Calculated properties

We ran DFT-HSE06 on rhombohedral CaHgAl4Ge2 (space group #166) and found that its electronic density of states near the Fermi level (within about 0.2 eV) is 0.126 states/eV per atom.
We ran DFT-PBEsol on tetragonal Pb2ZnSe2Te (space group #119) (at the lattice parameters of Cd2ZnSe2Te) and found that its electronic density of states near the Fermi level (within about 0.2 eV) is 0.177 states/eV per atom.